PET-OMat-S (machine-learned potential) predicts that a neutral Te-on-Ti antisite in Ti3VTe8 in R-3m (24-atom cell, from the pure elements) (remark: doubtful: it includes the strain energy of another functional's geometry) has a defect formation enthalpy ΔH_f of 3.48 eV.
SevenNet-0 (machine-learned potential) gives a neutral vacancy on the O sublattice (site 4 of 5) in Ti₄Pb₂O₉F₂ in #12 (pure-element reservoirs, 34-atom supercell) a defect formation enthalpy ΔH_f of 4.96 eV.
r2SCAN+D3(BJ) gives a neutral Nb vacancy (site 4 of 5) in Nb14VPt in P4/mmm (32-atom cell, from the pure elements) a defect formation enthalpy ΔH_f of 3.42 eV.
HSE06 hybrid DFT predicts that neutral interstitial Zn in Sr-Pd-Zn compound SrPd₂Zn in #12 (pure-element reservoirs, 36-atom supercell) (remark: doubtful: it includes the strain energy of another functional's geometry) has a defect formation enthalpy ΔH_f of 2.41 eV.
PET-OMat-S (machine-learned potential) gives a neutral Pt vacancy in Zr2PtGa3 in P63/mmc (36-atom cell, from the pure elements) a defect formation enthalpy ΔH_f of 2.89 eV.
r2SCAN+D3(BJ)-ATM predicts that a neutral vacancy on the Ga sublattice (site 1 of 3) in indium gallium arsenide In₅Ga₃As₈ in #6 (pure-element reservoirs, 32-atom supercell) (remark: doubtful) has a defect formation enthalpy ΔH_f of 3.57 eV.
r2SCAN meta-GGA gives a neutral Ba vacancy (site 2 of 2) in Ba3Hf2MnO9 in P-3m1 (30-atom cell, from the pure elements) (remark: doubtful: it includes the strain energy of another functional's geometry) a defect formation enthalpy ΔH_f of 9.78 eV.
PET-OMat-S (machine-learned potential) predicts that a neutral vacancy on the Al sublattice (site 1 of 8) in Ti-W-Mo-Al compound TiW₂MoAl₁₂ in #25 (pure-element reservoirs, 32-atom supercell) has a defect formation enthalpy ΔH_f of 0.88 eV.
MACE-MPA-0 (machine-learned potential) gives a neutral vacancy on the Hf sublattice in hafnium nickel silicide HfNi₂Si₂ in #129 (pure-element reservoirs, 40-atom supercell) a defect formation enthalpy ΔH_f of 3.45 eV.
HSE06 hybrid DFT predicts that a neutral vacancy on the Ge sublattice (site 3 of 6) in tin germanide SnGe₃ in #160 (32-atom cell, Ge-rich growth conditions) (remark: doubtful: it includes the strain energy of another functional's geometry) has a defect formation enthalpy ΔH_f of 2.59 eV.
r2SCAN meta-GGA predicts that a neutral C vacancy (site 4 of 4) in Ti5NbAl2C4 in P3m1 (48-atom cell, from the pure elements) has a defect formation enthalpy ΔH_f of 2.65 eV.
DFT (PBEsol) predicts that a neutral Te antisite on the In site in potassium indium telluride KInTe₂ in #140 (pure-element reservoirs, 32-atom supercell) has a defect formation enthalpy ΔH_f of 2.12 eV.
r2SCAN meta-GGA gives a neutral vacancy on the S sublattice (site 2 of 6) in magnesium mercury zinc sulfide MgHgZn₄S₆ in #156 (pure-element reservoirs, 36-atom supercell) a defect formation enthalpy ΔH_f of 4.07 eV.
SevenNet-l3i5+D3(BJ) (machine-learned potential) gives a neutral P vacancy (7-fold site) in Ca2Mg2CuP3 in P63/mmc (48-atom cell, from the pure elements) a defect formation enthalpy ΔH_f of 3.68 eV.
r2SCAN+SOC predicts that a neutral Pt-on-Sc antisite in ScPt4Al3 in R-3m (32-atom cell, from the pure elements) (remark: doubtful: it includes the strain energy of another functional's geometry) has a defect formation enthalpy ΔH_f of 2.56 eV.
DFT (PBEsol) predicts that a neutral vacancy on the Pd sublattice (6-fold site) in Mg-Zr-Pd compound MgZrPd in #157 (pure-element reservoirs, 27-atom supercell) has a defect formation enthalpy ΔH_f of 1.25 eV.